Simulation summary

formula	system	method	remark	result
gas-phase reaction WF2 → WF + F	-	r2SCAN-D4//PBE0-D3(BJ)	spin-orbit coupling is treated only roughly; a ground state's spin is unsure	BDE_298 556.4 kJ/mol
gas-phase reaction ReCp(CO)2(NMe3) → ReCp(CO)(NMe3) + CO	-	CCSD(T)//PBE0-D3(BJ)	not checked against measurements	BDE_298 256.8 kJ/mol
gas-phase reaction Mo(OH)6 → Mo(OH)5 + OH	-	ωB97M-V//PBE0-D3(BJ)	not checked against measurements	BDE_298 199.5 kJ/mol; Gibbs energy change on reaction at 298 K and 1 bar 144 kJ/mol; Gibbs energy change on reaction at 500 K and 1 bar 108 kJ/mol; Gibbs energy change on reaction at 700 K and 1 bar 72 kJ/mol
gas-phase reaction InBr3(CO) → InBr3 + CO	-	ωB97M-V//PBE0-D3(BJ)	this method missed its lab check	BDE_298 26.7 kJ/mol; Gibbs energy change on reaction at 298 K and 1 bar -10 kJ/mol; Gibbs energy change on reaction at 500 K and 1 bar -37 kJ/mol; Gibbs energy change on reaction at 700 K and 1 bar -63 kJ/mol
gas-phase reaction VO(OEt)3 → VO(OEt)2 + OEt	-	r2SCAN-D4//PBE0-D3(BJ)	not checked against measurements	BDE_298 367.0 kJ/mol
the gas-phase reaction CoH(CO)4 → Co(CO)4 + H	-	PBE0-D3(BJ)	not checked against measurements	BDE_298 243.3 kJ/mol; ΔS_rxn at 298 K and 1 bar 126 J/(mol K)
gas-phase reaction HfCl(NMe2)3 → Hf(NMe2)3 + Cl	-	CCSD(T)//PBE0-D3(BJ)	not checked against measurements	BDE_298 543.3 kJ/mol
gas-phase reaction GeH → Ge + H	-	ωB97M(2)//PBE0-D3(BJ)	-	BDE_298 269.2 kJ/mol
gas-phase reaction Te(NHtBu)2 → Te(NHtBu) + NHtBu	-	CCSD(T)//PBE0-D3(BJ)	not checked against measurements	BDE_298 211.7 kJ/mol
gas-phase reaction SiF3Cl → SiF3 + Cl	-	r2SCAN-D4//PBE0-D3(BJ)	-	BDE_298 480.1 kJ/mol
gas-phase reaction Ru(C6H6)(cod) → Ru(cod) + C6H6	cod: 1,5-cyclooctadiene	ωB97M(2)//PBE0-D3(BJ)	not checked against measurements; far from the other functionals	BDE_298 298.7 kJ/mol
the gas-phase reaction Se(hmds)2 → Se(hmds) + hmds	hmds: bis(trimethylsilyl)amido	ωB97M(2)//PBE0-D3(BJ)	not checked against measurements	BDE_298 242.8 kJ/mol
the gas-phase reaction GaMe2(OEt) → GaMe2 + OEt	-	PBE0-D3(BJ)	not checked against measurements	BDE_298 376.2 kJ/mol; ΔS_rxn at 298 K and 1 bar 180 J/(mol K)
gas-phase reaction BiBr3 → BiBr2 + Br	-	PBE0-D3(BJ)	not checked against measurements	BDE_298 248.0 kJ/mol; ΔS_rxn at 298 K and 1 bar 138 J/(mol K)
gas-phase reaction InF3(NH3) → InF3 + NH3	-	ωB97M(2)//PBE0-D3(BJ)	this method missed its lab check	BDE_298 139.4 kJ/mol
gas-phase reaction SeCl → Se + Cl	-	CCSD(T)//PBE0-D3(BJ)	-	BDE_298 249.9 kJ/mol